DFT results

orthorhombic-phase Hf₀.₅Zr₀.₅O₂ layer contacted on both sides by tungsten (001), W atom (bonded to 1 F at 2.20 Å and 7 W at 2.60 to 3.28 Å; bonded to the added F; in the electrode's outer plane that the polarization points towards) at F on O's site (2.1 Å into the orthorhombic Hf0.5Zr0.5O2 from the electrode's outer plane that the polarization points towards) in a stack by LAK ΔSCF on r2SCAN geometries (remark: atoms' shifts narrowly missed their lab check; one small model of the interface) -> W 4f core-level shift relative to the same atom in the defect-free structure -0.13 eV
a-HfO₂ on monolayer WSe₂, W atom (bonded to 1 F at 2.22 Å and 5 Se at 2.49 to 2.53 Å; bonded to the added F; 3.1 Å into the monolayer WSe2 from the other interface) at a Se vacancy with added 2 F (charge 0; 1.3 Å into the monolayer WSe2 from the interface) in a stack by r2SCAN ΔSCF on HSE06+D3(BJ) geometries (remark: atoms' shifts narrowly missed their lab check; one small model of the interface) -> W 4f core-level shift relative to the same atom in the defect-free structure 0.48 eV